DFT results

* O_i near the a-ZrO<sub>2</sub>/a-Al<sub>2</sub>O<sub>3</sub> interface, 5.3 Å from interface 1 on the a-ZrO<sub>2</sub> side, q = +2: 1 O + 2 Zr neighbours, q = -2: 3 Zr neighbours: HSE (remark: one site in one model; the glass itself may hold the carrier; the defect moves or rebonds away from this site; this method missed its lab check; includes rebonding) mass-weighted displacement ΔQ between the charge states (+2/+1) 11.6 amu^½ Å
* wurtzite GaN, calcium–cadmium defect pair (Ca<sub>Ga</sub>–Cd<sub>Ga</sub>), total magnetization (μB): 0 for q = 0, 1 for q = -1: DD-r2SCAN (remark: the spin is unsure; may be a broken-symmetry spin state) mass-weighted displacement ΔQ between the charge states (0/-1) 2.07 amu^½ Å, largest displacement of an atom between the charge states (0/-1) 0.16 Å
* cubic ZnTe, tellurium vacancy, total magnetization (μB): 1 for q = +1, 0 for q = 0: DD-r2SCAN (remark: one charge is never the lowest (negative U)) mass-weighted displacement ΔQ between the charge states (+1/0) 13.82 amu^½ Å, largest displacement of an atom between the charge states (+1/0) 1.35 Å
* α-Al<sub>2</sub>O<sub>3</sub>, magnesium–vacancy defect pair (Mg<sub>Al</sub>–V<sub>O</sub>), total magnetization (μB): 0 for q = +1, 1 for q = 0: HSE mass-weighted displacement ΔQ between the charge states (+1/0) 1.82 amu^½ Å, largest displacement of an atom between the charge states (+1/0) 0.20 Å
* 4H-SiC (P63mc), Fe on Si's site, on the hexagonal site of Si, net spin 4 μB at charge 0 and 5 μB at charge -1: HISS mass-weighted displacement ΔQ between the charge states (0/-1) 0.65 amu^½ Å, largest displacement of an atom between the charge states (0/-1) 0.06 Å
* quartz (SiO<sub>2</sub>) (#154), germanium–hydrogen defect pair (Ge<sub>Si</sub>–H<sub>i</sub>), total magnetization (μB): 0 for q = +1, 1 for q = 0: HISS (remark: it has rearranged away from the named sites; one charge is never the lowest (negative U)) mass-weighted displacement ΔQ between the charge states (+1/0) 9.33 amu^½ Å, largest displacement of an atom between the charge states (+1/0) 0.96 Å
* bixbyite In2O3 (Ia-3), Ru on In's site, on the In site with 6 O neighbours at a mean 2.18 Å, net spin 2 μB at charge +1 and 1 μB at charge 0: HISS mass-weighted displacement ΔQ between the charge states (+1/0) 1.47 amu^½ Å, largest displacement of an atom between the charge states (+1/0) 0.14 Å
* A-type La<sub>2</sub>O<sub>3</sub>, carbon-on-oxygen substitution, N↑ − N↓ equivalent to 1 μB at q = +1 and 2 μB at q = 0, higher-lying local minimum at q = +1: HSE (remark: one charge is never the lowest (negative U); a lower electronic state was found) mass-weighted displacement ΔQ between the charge states (+1/0) 2.66 amu^½ Å, largest displacement of an atom between the charge states (+1/0) 0.11 Å
* zinc-blende GaAs (#216), tin–vacancy defect pair (Sn<sub>Ga</sub>–V<sub>Ga</sub>), total magnetization (μB): 1 for q = -1, 0 for q = -2: HSE mass-weighted displacement ΔQ between the charge states (-1/-2) 3.08 amu^½ Å, largest displacement of an atom between the charge states (-1/-2) 0.21 Å
* wurtzite ZnO (P63mc), Mg on Zn's site next to a vacancy of O, net spin 1 μB at charge +1 and 0 μB at charge 0: r²SCAN (remark: one charge is never the lowest (negative U); the pair isn't bound at some charges) mass-weighted displacement ΔQ between the charge states (+1/0) 5.22 amu^½ Å, largest displacement of an atom between the charge states (+1/0) 0.34 Å
* diamond cubic Si (Fd-3m), Se on Si's site next to interstitial Ni, net spin 1 μB at charge +1 and 0 μB at charge 0: DD-r2SCAN mass-weighted displacement ΔQ between the charge states (+1/0) 1.36 amu^½ Å, largest displacement of an atom between the charge states (+1/0) 0.12 Å
* zinc substituting for hafnium near the interface of amorphous HfO<sub>2</sub> on amorphous InGaZnO<sub>4</sub>, distance to interface 2 = 2.6 Å, in a-HfO<sub>2</sub>, O coordination number 6: HSE (remark: one site in one model; a metastable level; includes a wider rearrangement of the stack; this method missed its lab check; includes rebonding) mass-weighted displacement ΔQ between the charge states (0/-1) 17.5 amu^½ Å
* C-type Y<sub>2</sub>O<sub>3</sub>, cobalt-on-yttrium substitution, Y site, CN = 6 (O), d<sub>avg</sub> = 2.28 Å, M = 3 μB (q = -1), 2 μB (q = -2), metastable at q = -1: HSE mass-weighted displacement ΔQ between the charge states (-1/-2) 6.84 amu^½ Å, largest displacement of an atom between the charge states (-1/-2) 0.82 Å
* cubic BAs, bismuth-on-boron substitution, total magnetization (μB): 0 for q = +2, 1 for q = +1: HISS mass-weighted displacement ΔQ between the charge states (+2/+1) 0.82 amu^½ Å, largest displacement of an atom between the charge states (+2/+1) 0.05 Å
* β-Si3N4 (P63/m), C on Si's site, net spin 1 μB at charge -1 and 0 μB at charge -2: r²SCAN (remark: one charge is never the lowest (negative U)) mass-weighted displacement ΔQ between the charge states (-1/-2) 2.36 amu^½ Å, largest displacement of an atom between the charge states (-1/-2) 0.43 Å
* single oxygen vacancy near the interface between (100)-oriented orthorhombic HfO<sub>2</sub> and the amorphous SiO<sub>2</sub> beneath it, distance to interface 1 = 0.6 Å, in a-SiO<sub>2</sub>, nearest neighbors 1 × Hf, 1 × Si: HSE (remark: one site in one model; this method missed its lab check; includes rebonding) mass-weighted displacement ΔQ between the charge states (+2/0) 18.1 amu^½ Å
* wurtzite AlN, gold-on-aluminum substitution, total magnetization (μB): 2 for q = +2, 3 for q = +1: DD-r2SCAN mass-weighted displacement ΔQ between the charge states (+2/+1) 3.36 amu^½ Å, largest displacement of an atom between the charge states (+2/+1) 0.26 Å
* O interstitial near the amorphous HfO<sub>2</sub>/monolayer MoS<sub>2</sub> interface, 3.7 Å deep in the a-HfO<sub>2</sub> layer measured from interface 2, with bonds to 1 Hf and 1 O when charged +1, and to 3 Hf when charged -2: HSE06+D3(BJ) (remark: one site in one model; a metastable level; not converged with the cell's size; its depth differs with its charge; this method missed its lab check; includes rebonding) mass-weighted displacement ΔQ between the charge states (-1/-2) 14.9 amu^½ Å
* MgO (#225), germanium-on-magnesium substitution, total magnetization (μB): 0 for q = +2, 1 for q = +1: HSE (remark: one charge is never the lowest (negative U)) mass-weighted displacement ΔQ between the charge states (+2/+1) 1.71 amu^½ Å, largest displacement of an atom between the charge states (+2/+1) 0.17 Å
* diamond-cubic Ge, arsenic–carbon defect pair (As<sub>Ge</sub>–C<sub>Ge</sub>), total magnetization (μB): 1 for q = 0, 0 for q = -1: HSE (remark: the pair isn't bound at some charges) mass-weighted displacement ΔQ between the charge states (0/-1) 1.56 amu^½ Å, largest displacement of an atom between the charge states (0/-1) 0.19 Å
* a regular Ge-Ge bond near the interface of GeO2 on Ge(001) (model 2), 0.3 Å into the Ge from interface 1, at a site bonded to 3 Ge + 1 O: HSE (remark: one site in one model; one charge is only metastable; this method missed its lab check; includes rebonding) mass-weighted displacement ΔQ between the charge states (+2/0) 13.2 amu^½ Å
* zinc-blende ZnSe, hydrogen at an interstitial site, total magnetization (μB): 0 for q = +1, 1 for q = 0: r²SCAN (remark: one charge is never the lowest (negative U)) mass-weighted displacement ΔQ between the charge states (+1/0) 8.03 amu^½ Å, largest displacement of an atom between the charge states (+1/0) 2.38 Å
* Se vacancy (V_Se) close to the interface between h-BN and the underlying monolayer WSe<sub>2</sub>, 1.6 Å into monolayer WSe<sub>2</sub> from interface 2, site bonded to 3 W: HSE06+D3(BJ) (remark: one site in one model; includes a wider rearrangement of the stack; not converged with the cell's size; this method missed its lab check) mass-weighted displacement ΔQ between the charge states (0/-1) 2.4 amu^½ Å
* hexagonal BN, nitrogen-on-boron antisite defect, total magnetization (μB): 0 for q = 0, 1 for q = -1: HISS (remark: the same atoms are lower as another defect) mass-weighted displacement ΔQ between the charge states (0/-1) 3.45 amu^½ Å, largest displacement of an atom between the charge states (0/-1) 0.65 Å
* monoclinic ZrO<sub>2</sub> (#14), oxygen interstitial, total magnetization (μB): 1 for q = +1, 0 for q = 0: HSE (remark: one charge is never the lowest (negative U)) mass-weighted displacement ΔQ between the charge states (+1/0) 5.63 amu^½ Å, largest displacement of an atom between the charge states (+1/0) 0.85 Å
* InGaZnO<sub>4</sub> (#10), lithium–nitrogen defect pair (Li<sub>Zn</sub>–N<sub>O</sub>), ordered cation arrangement, at the O site with 2 Ga and 2 Zn nearest neighbours, mean distance 1.99 Å, net magnetization 1 μB in charge state +3 and 2 μB in charge state +2, metastable structure in charge state +2: r²SCAN (remark: one charge is never the lowest (negative U)) mass-weighted displacement ΔQ between the charge states (+3/+2) 3.96 amu^½ Å, largest displacement of an atom between the charge states (+3/+2) 0.32 Å
* O vacancy in the interfacial region between an amorphous Al<sub>2</sub>O<sub>3</sub> film and the ZnO(11-20) substrate, distance to interface 2 = 0.8 Å, in a-Al<sub>2</sub>O<sub>3</sub>, nearest neighbors 2 × Al, 1 × Zn: HSE (remark: one site in one model; one charge is only metastable; includes a wider rearrangement of the stack; not converged with the cell's size; a lower structure may be missing; this method missed its lab check; includes rebonding) mass-weighted displacement ΔQ between the charge states (+2/0) 18.8 amu^½ Å
* ordered Hf<sub>0.5</sub>Zr<sub>0.5</sub>O<sub>2</sub> (#7), nitrogen-on-oxygen substitution, at an O site coordinated by 2 Hf and 1 Zr (mean distance 2.11 Å), magnetic moment 0 μB in charge state +1 and 1 μB in charge state 0: HISS (remark: one charge is never the lowest (negative U)) mass-weighted displacement ΔQ between the charge states (+1/0) 6.17 amu^½ Å, largest displacement of an atom between the charge states (+1/0) 0.86 Å
* O interstitial (O_i) near the interface, o-Hf<sub>0.5</sub>Zr<sub>0.5</sub>O<sub>2</sub>(100) on a-SiO<sub>2</sub>, 1.6 Å into the orthorhombic Hf0.5Zr0.5O2 from interface 2, bonded to 2 Hf + 1 O + 1 Zr at charge +2, bonded to 1 Hf + 2 Zr at charge -2: HSE (remark: one site in one model; includes a wider rearrangement of the stack; the defect moves or rebonds away from this site; this method missed its lab check; includes rebonding) mass-weighted displacement ΔQ between the charge states (0/-2) 21.9 amu^½ Å
* O_i near the a-Al<sub>2</sub>O<sub>3</sub>/a-SiO<sub>2</sub> interface, 5.5 Å from interface 2 in a-Al<sub>2</sub>O<sub>3</sub>, bonded to 1 O for q = +2 and to 2 Al for q = -2: HSE (remark: one site in one model; a metastable level; includes a wider rearrangement of the stack; the defect moves or rebonds away from this site; not converged with the cell's size; its depth differs with its charge; this method missed its lab check; includes rebonding) mass-weighted displacement ΔQ between the charge states (0/-1) 33.0 amu^½ Å
* V_O defect in the interface region of a-ZrO<sub>2</sub> on a-SiO<sub>2</sub>, distance to interface 2 = 4.7 Å, in a-ZrO<sub>2</sub>, Zr coordination number 2: HSE (remark: one site in one model; the glass itself may hold the carrier; includes a wider rearrangement of the stack; not converged with the cell's size; an unsure charge correction; a lower structure may be missing; this method missed its lab check; includes rebonding) mass-weighted displacement ΔQ between the charge states (+2/0) 26.0 amu^½ Å
* HfO2 (Pca21), N on O's site, on the O site with 3 Hf neighbours at a mean 2.10 Å, net spin 0 μB at charge +1 and 1 μB at charge 0: HSE mass-weighted displacement ΔQ between the charge states (+1/0) 6.16 amu^½ Å, largest displacement of an atom between the charge states (+1/0) 0.83 Å